Simulation summary

At the HSE06 with spin-orbit coupling where it matters, at 300 K level, Cu₃BiTe₃ (R-3) shows a density-of-states mass of the holes in HSE06 of 0.29 mₑ.
According to HSE06 with spin-orbit coupling where it matters, at 300 K, zinc-blende BeS (F-43m) has a density-of-states mass of the holes in HSE06 of 1.38 mₑ.
According to HSE06 with spin-orbit coupling where it matters, at 300 K, CdSnSbP (Cc) has a density-of-states mass of the holes in HSE06 of 0.24 mₑ.
At the HSE06 with spin-orbit coupling where it matters, at 300 K level, InCd₂AgS₄ (Pmn2₁) (carriers: holes) shows a density-of-states mass of the holes in HSE06 of 1.53 mₑ.
According to HSE06 with spin-orbit coupling where it matters, at 300 K, SnHgAg₂Te₂Se₂ (C2) has a density-of-states mass of the holes in HSE06 of 0.55 mₑ.
At the HSE06 with spin-orbit coupling where it matters, at 300 K level, Al₂InP₃ (Cc) shows a density-of-states mass of the holes in HSE06 of 1.06 mₑ.
At the HSE06 with spin-orbit coupling where it matters, at 300 K level, AlCdCuS₃ (C222₁) (carriers: holes) shows a density-of-states mass of the holes in HSE06 of 4.36 mₑ.
According to HSE06 with spin-orbit coupling where it matters, at 300 K, MgCu₂GeSe₄ (I-42m) has a density-of-states mass of the holes in HSE06 of 0.87 mₑ.